Calculated properties

Calculations on aqueous [Cr(C6H5O2)(H2O)4]²⁺ (octahedral, quartet, ligand bound by 1 phenolic O and 1 phenolic OH, protonated at coordinated phenolic O; ligand, in any protonation state: catecholate) with ωB97M-V/SMD//B3LYP-D4 with no outer waters yield a Cr partial atomic charge (IAO) of 1.58 e, a q(catecholate), IAO of -0.38 e, an IAO group charge averaged over the water ligands of 0.20 e, an intrinsic atomic orbital (IAO) charge of the most positive hydrogen of 0.456 e and a spin population at the Cr center of 2.91.